DFT results

Task: estimate the DFT (PBEsol) result for SrHgO2 in #194 (lattice parameters set to CaHgO2 values).
Answer: static k value 6.9

Q: What does r2SCAN meta-GGA give for CaGa2Te4 in Cccm (remark: doubtful)?
A: The static k value is 15.2.

Q: What does r2SCAN meta-GGA give for MgCdZnS3 in R3m (+2% uniaxial strain along [11-20], other dimensions held)?
A: The static k value is 8.3.

Task: estimate the DFT (PBEsol) result for BaMgSe2 in #59.
Answer: static k value 14.8

Q: What does r2SCAN meta-GGA give for Sr2In2O2Te3 in #12 (remark: doubtful)?
A: The static k value is 32.9.

Q: What does DFT (PBEsol) give for AlN (aluminium nitride) in #160?
A: The static k value is 8.6.
As measured, AlN (hexagonal, P63mc) has a static permittivity of 8.9 (at 1 MHz).

Q: What does DFT (PBEsol) give for NaBrF2 in #194?
A: The static k value is 6.5.

Task: estimate the DFT (PBEsol) result for LiAgGeO3 in #19 (remark: doubtful).
Answer: static k value 10.8

Task: estimate the DFT (PBEsol) result for cubic perovskite caesium magnesium chloride (at p = 1 GPa).
Answer: static k value 7.8

Q: What does DFT (PBEsol) give for zincblende aluminum monophosphide in #216 (+3% equibiaxial strain in (111), other strain components zero)?
A: The static k value is 11.0.
Experimentally, unstrained AlP (F-43m) has a static permittivity of 9.8 (300 K).

Task: estimate the r2SCAN meta-GGA result for Ba4SeS2Te in #47 (+0.5% axial strain in the [001] direction).
Answer: static k value 16.3

Task: estimate the DFT (PBEsol) result for Mg4TeSe3 in #221 (remark: doubtful).
Answer: static k value 25.2